{"compound": "Ir(acac)3* decomposition to Ir(acac)2* and acac* over Ir(111)", "system": "acac: acetylacetonate", "method": "harmonic transition-state theory on rev-vdW-DF2", "remark": "this method missed its lab check on barriers; the barrier may be far too high, as the path may not begin at the reactant's lowest pose; DFT didn't follow the whole path", "log10 of the forward rate coefficient in s⁻¹ at 200 °C": -1.0, "log10 of the forward rate coefficient in s⁻¹ at 300 °C": 1.7, "log10 of the forward rate coefficient in s⁻¹ at 400 °C": 3.5, "log10 of the backward rate constant in site⁻¹ s⁻¹ at 300 °C and unit coverages": -7.5, "log10 of the reactive sticking coefficient at 300 °C": -1.3}
{"compound": "CCCCC* → CCCC* + C* on Al/Ni-terminated NiAl(110)", "method": "harmonic transition-state theory on rev-vdW-DF2", "remark": "this method missed its lab check on barriers", "log10 of the forward rate coefficient in s⁻¹ at 200 °C": -4.0, "log10 of the forward rate coefficient in s⁻¹ at 300 °C": -1.1, "log10 of the forward rate coefficient in s⁻¹ at 400 °C": 1.0, "log10 of the backward rate constant in site⁻¹ s⁻¹ at 300 °C and unit coverages": 3.4}
{"compound": "reaction (Cp)* → CHCHCHCHCH* on Ni/Si-terminated NiSi(010) (axes b < a < c)", "method": "harmonic transition-state theory on optB88-vdW//rev-vdW-DF2", "remark": "the same calculation in rev-vdW-DF2 missed its lab check on barriers; the barrier may be too low, as DFT didn't follow the whole path", "log10 of the forward rate coefficient in s⁻¹ at 200 °C": 0.1, "log10 of the forward rate coefficient in s⁻¹ at 300 °C": 2.4, "log10 of the forward rate coefficient in s⁻¹ at 400 °C": 4.0}
{"compound": "SiH2N(CH3)2* dissociation into N(CH3)2* and SiH2* on Mo(111)", "method": "harmonic transition-state theory on rev-vdW-DF2", "remark": "this method missed its lab check on barriers", "log10 of the forward rate coefficient in s⁻¹ at 200 °C": 7.6, "log10 of the forward rate coefficient in s⁻¹ at 300 °C": 8.7, "log10 of the forward rate coefficient in s⁻¹ at 400 °C": 9.5, "log10 of the backward rate constant in site⁻¹ s⁻¹ at 300 °C and unit coverages": 6.8}